{"compound": "Ge_2Si≡Ge• near SiO2 on relaxed Si0.25Ge0.75(001)", "system": "0.5 Å into the Si0.25Ge0.75 from interface 2, total charge 0, reaction: Ge• + HCl → Ge-Cl + H", "method": "RPBE", "remark": "one path at one site in one model; the released atom ends up bonded, not free; the reactants have a lower arrangement; not checked against measurements", "energy of the initial state relative to the neutral dangling bond alone and HCl in the gas [eV]": 1.46}
{"compound": "silicon dangling bond backed by one germanium, one oxygen and one silicon atom near the interface of HfO2/SiO2 on Si0.5Ge0.5(001) strained to the silicon lattice", "system": "0.7 Å into the Si0.5Ge0.5 from interface 1, the upper (001) face of Si0.5Ge0.5 against SiO2, total charge 0, reaction: Si• + HCl → Si-Cl + H", "method": "r²SCAN", "remark": "one path at one site in one model; the released atom ends up bonded, not free; not checked against measurements", "energy of the initial state relative to the neutral dangling bond alone and HCl in the gas [eV]": 0.58}